Computed values

formula  symmetry  system  theory  remark  result
Ga4NbHf  Pmmm  Ta_Nb center, 1 in 6  PBE  -  a-axis length 2.923 Å; b 4.071 Å; c 8.759 Å; average distance from the dopant site to its 14 nearest neighbors 2.972 Å; change in cell volume per atom 0.060 %
chalcopyrite ZnSiAs2 (1 1 0)  -  7.9 Å film  RPBE  -  ionization energy 5.0 eV
NbO  Pm-3m  neutral v_Nb center, 24-atom cell, O-rich  r²SCAN  -  formation energy E_f -2.6 eV
In3ScO6  R3  -  PBEsol  -  density ρ 6.449 g/cm3; mean nearest-neighbour distance 2.104 Å; a-axis length 5.464 Å; c 14.50 Å; average distance d_avg from In to the 6 nearest atoms 2.197 Å
ZrHfGe2O8  I-4  neutral v_Ge center (site 1 of 2), 24-atom cell  PBE  -  total spin magnetic moment of the cell 4 μ_B
Ga2InN3  P3m1  Pb_In center (site 1 of 2), 1 in 6  r²SCAN  doubtful  total spin magnetic moment of the cell 0.125 μ_B; maximum local spin moment 0.023 μ_B
Ga4TeSeS2  Cm  atomically thin sheet, 1 layer  r2SCAN+D3(BJ)  doubtful  CBM effective mass 0.21 m_e
SnHfSe2Te2  Pm  neutral Sn_Te center (next to 2 Hf and 1 Sn), 24-atom cell  r2SCAN+D3(BJ)  -  average outward relaxation of the first-neighbor shell around the defect -0.136 Å; max. displacement of host atoms 0.934 Å